{"formula": "BaBi2SnS6", "sg": "R3", "xc": "r²SCAN+rVV10", "mean atomic volume [Å³/atom]": 27}